We ran LAK on r²SCAN geometries on an O vacancy (charge +1) in amorphous In-Ga-Zn oxide (In:Ga:Zn = 1:4:1) (remark: not checked against measurements; a learned potential made the glass; such forms are almost never the stable ones; some sites may ionize in a larger cell) and found that its total In, Ga and H hyperfine broadening of the ESR signal (1σ), average of 29 sites is 165.2 mT, its standard deviation σ of the entire electron paramagnetic resonance spectrum due to indium, gallium and hydrogen hyperfine splittings, smallest of 29 sites is 34.2 mT, its maximum standard deviation of the full EPR spectrum due to In, Ga and H hyperfine coupling among 29 sites is 871.0 mT and its 1σ spread over 29 sites in the rms width of the full EPR spectrum due to In, Ga and H hyperfine splittings is 196.2 mT. We ran PBEsol on polar orthorhombic (Pca21) HfO2 with Fe on 12.5% of the cation sites and compensating vacancies on 3.12% of the O sites (stress-free, one quasi-random Hf28Fe4O62 cell, single domain, axis 1 the long one and 3 along the polarization as counted from fluorite) (remark: not checked against measurements; the gap is narrow, which makes responses unsure) and found that its elastic stiffness C44 is 72 GPa, its elastic stiffness C55 is 56 GPa and its elastic stiffness C66 is 88 GPa. We ran optB88-vdW//rev-vdW-DF2 on RuO3* → RuO2* + O* on Ru(0001) precovered with 3.9 C/nm² (periodic surface cell of 1.02 square nanometres) (remark: the same calculation in rev-vdW-DF2 missed its lab check on clean surfaces' barriers; the layer rearranges into a higher form than its reference, and a lower one may exist; the search may have missed a lower arrangement of the layer) and found that its activation barrier for the back reaction starting from separately adsorbed products is 0.78 eV. We ran ωB97M-V/SMD//B3LYP-D4 on the first intermediate in the aqueous oxidation of the Si-Si bond of Si(SiH3)2F-SiH3 (a cluster model of silicon) by HO2⁻ (3 further explicit waters, etchant at 1 mol/L, multistep oxidation; at this point: adduct) and found that its Si–Si(leaving group) Wiberg bond index is 0.96, its q_IAO(central Si) is 0.56 e, its IAO charge q(Si) of the leaving atom is 0.38 e and its bond order (Wiberg) of the new Si–O linkage is 0.27. We ran r²SCAN+rVV10 on one Kr atom in a-C:H (36 at.% H, C96H54) (at the TS in the bottleneck ring (24 C) of one supercell, centered 1.75 Å from the nearest atom of the undistorted network, nearest contact 2.17 Å (Kr–H)) (remark: the glass is a bond-switching model) and found that its krypton partial charge from Bader analysis is 0.00 e, its displacement of the most displaced atom of the amorphous host is 0.79 Å and its strain energy stored in the glass is 0.89 eV. When the aqueous conversion of [Cu(C3H6NO2)(H2O)] (T-shaped, singlet, ligand bound by 1 amine N and 1 carboxyl O) to [Cu(C3H6NO2)(H2O)3] (tetrahedral, singlet, ligand bound by 1 amine N) (balanced by liquid water; ligand, in any protonation state: L-alaninate) is calculated with ωB97M-V/SMD//B3LYP-D4 with 12 explicit outer waters and a learned potential's vibrations (remark: not checked against measurements; unsure by about 10 kJ/mol), the standard free energy change ΔG° at 25 °C is 6.0 kJ mol⁻¹. We ran rev-vdW-DF2 on N out-diffusion at the Rh(111) surface (N_sub → N_ads between lowest-energy sites, starting depth ≤ 2.15 Å, weakest-bound of 3 adatoms per cell (5.3 nm⁻²), the rest coadsorbed) (remark: not checked against measurements) and found that its energy barrier for the entire pathway, neglecting zero-point vibrational energy is 0.58 eV, its shift in activation energy due to zero-point vibrations is -0.03 eV and its frequency factor at 300 °C is 8.9e+12 s⁻¹. When a free-standing (111) film of 10 cation layers cut from polar orthorhombic (Pca21) ZrO2 (polar axis c, with 1 × (OH⁻ added on the positive face and H⁺ added on the negative face) per 46 Å² cell) is calculated with r²SCAN+rVV10 (remark: not checked against measurements), the cation-plane spacing d(7–8), numbered inwards from the face at the positive end of the polarisation is 2.964 Å, the cation-plane spacing d(8–9), numbered inwards from the face at the positive end of the polarisation is 2.970 Å and the cation-plane spacing d(9–10), numbered inwards from the face at the positive end of the polarisation is 2.953 Å. We ran HSE06 on r²SCAN geometries on an O atom (bonded to 3 In and 1 Zn; to 3 In without the defect; 2.26 Å from the defect) at an O vacancy (charge +2; the missing O was bonded to 2 In and 1 Zn; nearest metals In at 2.1 Å, Zn at 2.2 Å, In at 2.6 Å, In at 3.3 Å and In at 3.4 Å) in amorphous In-Ga-Zn oxide (In:Ga:Zn = 10:1:1) (remark: such values missed their lab check; a learned potential made the glass; the sign means little, as η is near 1) and found that its ¹⁷O QCC (C_Q) is 2.71 MHz. When InAs (F-43m) with Ge on 1.56% of the As sites (2.8×10²⁰ cm⁻³) (periodic array of neutral dopants, at the undoped r2SCAN+rVV10 lattice, no spin-orbit coupling) is calculated with TASK on r²SCAN geometries (remark: not checked against measurements), the E_V − E_F is 0.112 eV and the depth of E_F below the CB edge is 0.744 eV. We ran ωB97M-V//ωB97X-D3(BJ) on the gas-phase dissociative ionization e⁻ + Cu(vtms) → Cu⁺ + SiMe3(vinyl) + 2 e⁻ (vtms: vinyltrimethylsilane) (remark: not checked against measurements) and found that its thermodynamic energy threshold E_thr at 0 K is 8.07 eV. We ran r²SCAN+rVV10 on cation-deficient rocksalt Zn0.67Mg0.33O with 2.08% Sn and 2.08% compensating vacancies on the cation sublattice (0 GPa, Zn30Mg16SnO48 quasirandom supercell, single configuration) (remark: this method missed its lab check) and found that its relative energy (wurtzite phase = 0) is -23.9 meV per formula unit.